DFT results

formula	symmetry	case	method	remark	result
trigonal ZrWC (zirconium tungsten carbide)	P3m1, trigonal	-2.25% isotropic strain within the (11-20) plane	PBEsol	-	density of states within about 0.2 eV of the Fermi energy 0.574 states/eV per atom; mean Fermi velocity ⟨vF⟩ 2.339 10⁵ m/s
hexagonal Sc-In compound Sc2In	P6_3/mmc, hexagonal	-3.6% biaxial strain in (10-10), no Poisson relaxation	PBEsol	-	density of states within about 0.2 eV of the Fermi energy 1.329 states/eV per atom; energy difference ΔE with respect to the unstrained lattice 33.56 meV/atom; direction-averaged in-plane stress σip (positive for tension) -7.183 GPa
MnRu3Pt2Pd2	Pmmm	-	PBEsol	not the ground state	density of states within about 0.2 eV of the Fermi energy 1.201 states/eV per atom; DOS spin polarization near EF 19.86 %; maximum site-projected spin moment 1.943 μ_B
MoAg	Cmmm	-	r2SCAN	-	density of states within about 0.2 eV of the Fermi energy 0.692 states/eV per atom; mean Fermi velocity ⟨vF⟩ 5.677 10⁵ m/s
hexagonal Zn3GaPAs2	P-6m2, hexagonal	at the lattice parameters of Zn3InPAs2	PBEsol	-	density of states within about 0.2 eV of the Fermi energy 0.531 states/eV per atom
MnP-type PdSi	-	+1.5% isotropic strain within the (001) plane	r2SCAN	-	density of states within about 0.2 eV of the Fermi energy 0.231 states/eV per atom
hexagonal Ti2PBr	P-6m2, hexagonal	+2% isotropic strain within the (0001) plane	PBE	-	density of states within about 0.2 eV of the Fermi energy 0.819 states/eV per atom; mean Fermi velocity ⟨vF⟩ 1.960 10⁵ m/s; energy difference ΔE with respect to the unstrained lattice 6.770 meV/atom; direction-averaged in-plane stress σip (positive for tension) 3.039 GPa
CoNiPbS4	Cm	-	PBEsol	-	density of states within about 0.2 eV of the Fermi energy 0.562 states/eV per atom